Q: What does scalar-relativistic PBE0 give for an isolated pair of neutral O and Ba atoms (lowest electronic state found, head-on collision, by centre-of-mass energy) (remark: not checked against measurements)?
A: The distance of closest approach (at 1000 eV) is 0.4767 Å and the distance of closest approach (at 3000 eV) is 0.3117 Å.

Task: estimate the PBE0-D3(BJ)//ωB97X-D3(BJ) result for dissociative electron ionisation of an isolated HfOBr molecule giving neutral HfO, Br⁺ and 2 outgoing electrons (remark: not checked against measurements).
Answer: thermochemical threshold energy at 0 K 15.52 eV

Task: estimate the ωB97M-V//ωB97X-D3(BJ) result for the gas-phase dissociative ionization e⁻ + Cu(NHMe) → Cu⁺ + NHMe + 2 e⁻ (remark: not checked against measurements).
Answer: thermochemical threshold energy at 0 K 9.85 eV

Task: estimate the transition-state theory on r2SCAN+rVV10 result for MoCl5 adsorbed on a full inhibitor layer of acetic acid (bound by AcOH + OH* → C2H3O2* + H2O; 4.1 per nm²) on a-TiO2 with an OH site density of 4.1 sites/nm² (1.46 nm² surface unit cell, gas-phase pressure of 10 Pa) (remark: not checked against measurements; one patch of a glass that a learned potential made; with estimated vibrations).
Answer: log10 of the equilibrium fractional coverage by the intact molecule, ignoring reactions (400 °C) -6.7

Task: estimate the HSE06 hybrid DFT result for monoclinic (P21/c) Hf0.5Zr0.5O2 with Gd on 6.25% and Ga on 6.25% of cation sites and compensating vacancies on 3.12% of O sites (fully relaxed, single Hf14Zr14Gd2Ga2O62 SQS) (remark: not checked against measurements; 4f levels left out).
Answer: computed band gap (counting any defect levels) 5.5 eV

Task: estimate the LAK on r2SCAN geometries result for an O atom (bonded to 2 In and 2 Ga; to 2 In and 1 Ga without the defect; 3.32 Å from the defect) at an O vacancy holding one H (charge -1; as H on metal; the missing O was bonded to 2 In, 1 Ga and 1 Zn; nearest metals In at 1.5 Å, In at 1.8 Å, In at 2.6 Å, In at 2.8 Å and Ga at 3.4 Å) in a-InGaZnO (In:Ga:Zn = 2:3:1) (remark: such values missed their lab check; a learned potential made the glass; metals trap two of the electrons, and in HSE06 such forms are almost never as stable as charge +1).
Answer: quadrupole coupling C_Q of ¹⁷O -3.36 MHz

Task: estimate the rev-vdW-DF2 result for CH2N(CH)CHC adsorbed on δ-Ni2Si(100) (b < a < c setting) with Ni termination (remark: this method missed its lab check).
Answer: formation energy (against CH4(g), NH3(g) and H2(g)) 6.33 eV

Q: What does harmonic transition-state theory on RPBE//rev-vdW-DF2 give for SiH2CH3* → SiHCH3* + H* on Ni/Si-terminated NiSi(111)?
A: The log10 of the forward rate constant in s⁻¹ (200 °C) is 8.0, the log10 of the forward rate constant in s⁻¹ (300 °C) is 8.8, the log10 of the forward rate constant in s⁻¹ (400 °C) is 9.4 and the log10 of the backward rate constant in s⁻¹ (300 °C, per site at unit coverages) is 5.5.

Q: What does r2SCAN+rVV10 give for perovskite CaTiO3 with 6 Ca replaced by La and 6 Ti by Al in a supercell of 8 formula units (one quasi-random cell, stress-free, space group Amm2) (remark: not checked against measurements)?
A: The mean bond length of Ca is 2.615 Å, the shortest bond of Ca is 2.433 Å, the effective coordination number of Ca is 10.2, the largest displacement of Ca from its ideal site is 0.17 Å, the mean bond length of La is 2.623 Å and the shortest bond of La is 2.422 Å.

Q: What does PBEsol on r2SCAN+rVV10 geometries give for Mg in place of Al at the 180° domain wall on (21-30) in wurtzite AlN (an IDB* with a kink every 2½ cells, whose step moves those kinks, charge -1, one defect per 82 Å² of wall) (remark: not checked against measurements; uncorrected for its images' field, which can attract the wall)?
A: The barrier for the wall to step through the defect (easier direction) is 0.833 eV, the barrier for the wall to step through the defect (harder direction) is 0.841 eV, the highest overall climb for the wall to pass the defect (easier direction) is 1.042 eV and the highest overall climb for the wall to pass the defect (harder direction) is 1.098 eV.

Q: What does r2SCAN meta-GGA give for interstitial H in monoclinic ZrO2 [P21/c] (in its lowest form at each charge) (remark: not checked against measurements)?
A: The lowest principal value of the elastic dipole (positive if it expands the crystal) (charge +1, Fermi level at the valence band top) is -2.4 eV, the middle principal value of the elastic dipole (positive if it expands the crystal) (charge +1, Fermi level at the valence band top) is 0.2 eV and the highest principal value of the elastic dipole (positive if it expands the crystal) (charge +1, Fermi level at the valence band top) is 5.1 eV.

Q: What does rev-vdW-DF2 give for CHNH2 adsorbed on Ru(10-11)?
A: The shortest bond from adsorbate C to surface Ru is 2.07 Å, the shortest bond from adsorbate N to surface Ru is 2.14 Å, the C-H bond length within the adsorbate is 1.10 Å, the C-N bond length within the adsorbate is 1.48 Å and the N-H bond length within the adsorbate is 1.03 Å.

Q: What does r2SCAN ΔSCF on r2SCAN+rVV10 geometries give for a Si atom (bonded to 3 H and N) of intact adsorbed SiH3(NiPr2) on Mo(110), with half a layer of O in threefold hollows (2×1) (coverage 0.89 per nm²) (remark: its lab check passed, but had no case like this; at best metastable, as a reacted form is lower)?
A: The core-level Si 2p3/2 binding energy (from the Fermi level, calibrated to one measured line) is 100.67 eV.

Task: estimate the transition-state theory on rev-vdW-DF2//r2SCAN+rVV10 result for the reaction O-H* + HfCp2Me2 → O-Hf(C5H5)2Me* + CH4 (HfCp2Me2 = bis(cyclopentadienyl)dimethylhafnium) at a full inhibitor layer of bis(dimethylamino)dimethylsilane (bound by SiMe2(NMe2)2 + H* → SiC4H12N* + C2H7N; 1.7 per nm²) on a-HfO2 with an OH site density of 6.7 sites/nm² (1.19 nm² surface unit cell, gas-phase pressure of 10 Pa) (remark: not checked against measurements; one patch of a glass that a learned potential made; with estimated vibrations).
Answer: log10 of the net rate per site in s⁻¹, ignoring competing reactions (150 °C) -22.3, log10 of the net rate per site in s⁻¹, ignoring competing reactions (250 °C) -18.5 and log10 of the net rate per site in s⁻¹, ignoring competing reactions (350 °C) -16.0

Q: What does HSE06-D3//r2SCAN+rVV10 give for CO on the Si(100)-(2×1):F surface, one F on every dimer atom (adsorbed as the whole molecule, 0.85 per square nanometre) (remark: not checked against measurements; at best metastable, as a reacted form is lower in r2SCAN+rVV10)?
A: The adsorption energy (negative if bound) is -0.24 eV.

Q: What does PBE0-D3(BJ)//ωB97X-D3(BJ) give for the gas-phase dissociative ionization e⁻ + MoOCl(NH2) → MoCl(NH2)⁺ + O + 2 e⁻ (remark: not checked against measurements; a ground state's spin is unsure)?
A: The thermochemical threshold energy at 0 K is 13.95 eV.

Task: estimate the ωB97X-D3(BJ) result for gaseous Ge(vinyl)4 (name: tetravinylgermane).
Answer: Hirshfeld charge on the Ge atom 0.41 e and Hirshfeld charge on each vinyl ligand -0.10 e

Q: What does RPBE//rev-vdW-DF2 give for the reaction Ta(HBr)(NH2)* → Ta(NH2)* + HBr* on N-terminated ε-TaN(10-11)?
A: The activation barrier from the adsorbed reactant is 0.43 eV.

Q: What does PBEsol ΔSCF on r2SCAN+rVV10 geometries give for a C atom (in C8H20HfO4; bonded to 3 H and C; C-C 1.52 Å; one of 3 alike) of reacted Hf(OEt)4 (split into C6H15HfO3 (on O) and C2H5O (on Si)) on SiO2 (amorphous, 4.1 surface OH per nm²) (at a coverage of 0.34/nm²) (remark: its lab check passed, but had no case like this; one small patch, and a learned potential made the glass; the surface is metastable, as it has a lower form; other products may be lower)?
A: The core-level C 1s binding energy (from the vacuum level of the adsorbate-free surface, calibrated to one measured line) is 289.67 eV.

Task: estimate the r2SCAN-D4/SMD//B3LYP-D4 result for aqueous Si-N scission with the HF/H3O⁺ pair as the etchant (Si(NH2)3-N(CH3)SiH3 cluster for SiCN) (associative reaction path, 1 M etchant as a preformed complex, 3 added explicit waters) (remark: this method missed its lab check).
Answer: Gibbs energy of the third intermediate relative to the separated reactants (adduct, 25 °C) -153.7 kJ/mol, Gibbs energy of the fourth intermediate relative to the separated reactants (adduct, 25 °C) -128.6 kJ/mol, Gibbs energy of the fifth transition state relative to the separated reactants (H transfer, 25 °C) -127.7 kJ/mol, Gibbs energy of the fifth intermediate relative to the separated reactants (adduct, 25 °C) -129.9 kJ/mol, Gibbs energy of the sixth transition state relative to the separated reactants (Si-N breaks, 25 °C) -110.9 kJ/mol and Gibbs energy of the product complex relative to the separated reactants (25 °C) -208.8 kJ/mol

Q: What does r2SCAN-D4/SMD//B3LYP-D4 with 12 explicit outer waters give for the reduction [SbF3(OH)3]⁻ + 2 H⁺ + 2 e⁻ → [SbF3(OH)]⁻ + 2 H2O in aqueous solution (remark: the method's mean absolute error on like measurements is 0.30 V)?
A: The standard reduction potential vs SHE is 0.36 V.

Q: What does binary-encounter-Bethe (BEB) theory on Hartree-Fock orbitals with an ωB97M-V threshold give for gaseous HfCl2I (name: dichloroiodohafnium) (remark: not checked against measurements; Hartree-Fock's electronic state may differ from DFT's)?
A: The total electron-impact ionization cross section at 50 eV is 14.8 Å², the total electron-impact ionization cross section at 70 eV is 15.0 Å², the total electron-impact ionization cross section at 100 eV is 14.1 Å², the total electron-impact ionization cross section at 200 eV is 10.7 Å², the total electron-impact ionization cross section at 500 eV is 6.07 Å² and the total electron-impact ionization cross section at 1000 eV is 3.63 Å².

Q: What does r2SCAN+rVV10 give for the reaction [C6H13S]* + Mo(CO)6 → [C6H13S]Mo(CO)5* + CO at a full inhibitor layer of hexanethiol (bound by HexSH → C6H13S* + ½ H2; 6.1 per nm²), less one molecule per cell, on W(110) (clean surface) (lateral cell area: 1.48 nm²) (remark: not checked against measurements; other bonds change too; the reference layer relaxed to a lower form)?
A: The reaction energy (from the separated reactants to the adsorbed products) is -2.16 eV and the reaction energy (from the separated reactants to the separated products) is -0.53 eV.

Q: What does ωB97X-D3(BJ) give for the transition state of the gas-phase ligand exchange MoO2Br2 + Al(C2H5)3 → MoO2(C2H5)Br + Al(C2H5)2Br (singlet path)?
A: The magnitude of the imaginary frequency is 85 cm-1, the O-Al distance (additional bond between the two reactants) is 2.00 Å, the O-Al Mayer bond order (additional bond between the two reactants) is 0.35 and the total Hirshfeld charge on the first reactant's atoms is 0.20 e.

Task: estimate the harmonic transition-state theory on optB88-vdW//rev-vdW-DF2 result for Br atom transfer from adsorbed SiBrCl to the Si-terminated NbSi2(10-12) surface, leaving SiCl* (remark: the same calculation in rev-vdW-DF2 missed its lab check on barriers; the saddle has no imaginary mode on a rigid slab; the surface itself rearranges).
Answer: log10 of the forward rate constant in s⁻¹ (200 °C) 11.3, log10 of the forward rate constant in s⁻¹ (300 °C) 11.4, log10 of the forward rate constant in s⁻¹ (400 °C) 11.6 and log10 of the backward rate constant in s⁻¹ (300 °C, per site at unit coverages) 3.9

Q: What does r2SCAN+rVV10 give for Fe at the Al position in In3AlAs4 [P-43m, cubic] (alloy with an ordered atomic arrangement)?
A: The unpaired electrons (charge 0) is 5, the unpaired electrons (charge -1) is 4, the local moment on the Fe atom (charge 0, in its PAW sphere) is 3.58 μB and the local moment on the Fe atom (charge -1, in its PAW sphere) is 3.28 μB.

Q: What does rev-vdW-DF2//r2SCAN+rVV10 give for the reaction O-H* + MoO2Cl2 → O-MoO2Cl* + HCl on wurtzite CoO(0001) with 5.7 bridging OH per nm² (a model of cobalt's native oxide) (1.40 nm² cell) (remark: r2SCAN+rVV10 missed its lab check on barriers; a lower path may exist; a structure isn't fully relaxed; other bonds change too; this method nearly closes the oxide's gap)?
A: The transition-state energy (relative to the separated reactants) is -1.26 eV.

Q: What does HSE06 hybrid DFT give for Y3Rh2Si3 [Cmcm, orthorhombic] (structure optimized with r2SCAN, axes chosen so that c > b > a)?
A: The ballistic conductance per area (across the (111) plane) is 0.300 ×10¹⁵ S/m².

Q: What does harmonic transition-state theory on r2SCAN+rVV10//rev-vdW-DF2 give for the reaction Ni(acac)2* → Ni(acac)* + acac* on Al/Ni-terminated NiAl(110) precovered with 12.2 Al per nm² (1.64 nm² cell, acac: acetylacetonate) (remark: the same calculation in rev-vdW-DF2 missed its lab check on clean surfaces' barriers; an adsorbed state may be short-lived; the barrier may be far too high, as the path may not begin at the reactant's lowest pose; the saddle has no imaginary mode on a rigid slab; the saddle is mainly another motion than the bond's breaking; may be too fast, as any rise to the separated fragments isn't counted)?
A: The log10 of the forward rate constant in s⁻¹ (200 °C) is 12.4, the log10 of the forward rate constant in s⁻¹ (300 °C) is 12.8 and the log10 of the forward rate constant in s⁻¹ (400 °C) is 13.0.

Task: estimate the a collision-limit estimate on r2SCAN-D4//PBE0-D3(BJ) result for the gas-phase reaction GeH2(C2H4) → GeH2 + C2H4 (remark: not checked against measurements).
Answer: log10 of an upper bound on the high-pressure rate constant in s⁻¹ (200 °C) 5.9, log10 of an upper bound on the high-pressure rate constant in s⁻¹ (300 °C) 7.8 and log10 of an upper bound on the high-pressure rate constant in s⁻¹ (400 °C) 9.2

Q: What does DFT (PBEsol) give for a single Cu adatom on bare InP(110) (remark: the same calculation in r2SCAN+rVV10 missed its lab check on barriers)?
A: The hopping diffusion barrier in the easiest direction is 0.358 eV and the hopping diffusion barrier in the second easiest direction is 0.955 eV.

Q: What does r2SCAN meta-GGA give for an O vacancy holding one H in amorphous In-Ga-Zn oxide (In:Ga:Zn = 1:3:2) (charge +1, with H bonded to Ga at 1.61 Å, Zn at 1.84 Å, and 2.51 Å from the nearest O) (remark: a learned potential made the glass; this method's wavenumbers just missed their lab check)?
A: The highest harmonic wavenumber of H is 1697 cm-1 and the Bader charge of H is -0.45 e.